Computed values

PBEsol (partly with r²SCAN force constants) + T-matrix and Boltzmann transport predicts that carbon vacancies in 4H-SiC (4H, C(k) site, q = +2, defect concentration 1×10²⁰ cm⁻³, free-carrier scattering neglected) (remark: the same calculation in r2SCAN missed its lab check on dopants that give free carriers; the defect's scattering is probably a little low; from a small supercell, whose images affect the defect strongly; a lower structure may have been missed; this charge state may not be the stable one) has a mean phonon relaxation rate due to defect scattering at 2 THz of 0.60 ns⁻¹, a mean phonon relaxation rate due to defect scattering at 3 THz of 4.3 ns⁻¹, a mean phonon relaxation rate due to defect scattering at 4 THz of 37 ns⁻¹, a mean phonon relaxation rate due to defect scattering at 6 THz of 180 ns⁻¹, a mean phonon relaxation rate due to defect scattering at 8 THz of 120 ns⁻¹ and a mean phonon relaxation rate due to defect scattering at 12 THz of 110 ns⁻¹. HSE06 (partly with r²SCAN force constants) + T-matrix and Boltzmann transport predicts that zinc vacancies in rhombohedral ZnInGaO4 [R3m] (ordered approximant, net defect charge -2 e, 1×10²⁶ defects/m³, e-ph scattering omitted) (remark: the same calculation in r2SCAN missed its lab check on dopants that give free carriers; the defect's scattering is probably a little low; the real, disordered material conducts heat much less well; a lower structure may have been missed; this charge state may not be the stable one) has a mean phonon relaxation rate due to defect scattering at 0.5 THz of 0.052 ns⁻¹, a mean phonon relaxation rate due to defect scattering at 1 THz of 0.81 ns⁻¹, a mean phonon relaxation rate due to defect scattering at 1.5 THz of 4.8 ns⁻¹, a mean phonon relaxation rate due to defect scattering at 2 THz of 17 ns⁻¹, a mean phonon relaxation rate due to defect scattering at 3 THz of 62 ns⁻¹ and a mean phonon relaxation rate due to defect scattering at 4 THz of 90 ns⁻¹.